crystal	symmetry	case	method	remark	result
GaAu2Sb	R-3m	-	r2SCAN meta-GGA	-	resistivity times mean free path, ρλ (in the basal plane) 8.776 10⁻¹⁶ Ω m²; resistivity times mean free path, ρλ (along c) 6.483 10⁻¹⁶ Ω m²
ordered Cd0.5Mg0.5Se0.25Te0.75	P3m1	+4.5% shear strain between [1-100] and [11-20]	r2SCAN meta-GGA	-	lowest optical phonon at the zone centre (negative if imaginary) 24.20 cm⁻¹; mean electronic relative permittivity 5.874; long-wavelength refractive index (mean over directions) 2.424
LaAlPAs	Cm	-	HSE06 hybrid DFT	-	calculated band gap 0.60 eV
PbCdRhIr	F-43m	-	rSCAN	-	volume 17.4 Å³/atom
BaPdO3	P63/mmc	-	r2SCAN+rVV10	doubtful	hole mass (harmonic mean over directions) 2.841 m_e
YRbSeTe	R3m	-	SevenNet-0 (machine-learned potential)	-	volume 34.5 Å³/atom
BiZrLa	P4/nmm	-	rVV10	-	volume 30.0 Å³/atom
LuBaTe2	P4/mmm	-	LAK	-	volume 37.1 Å³/atom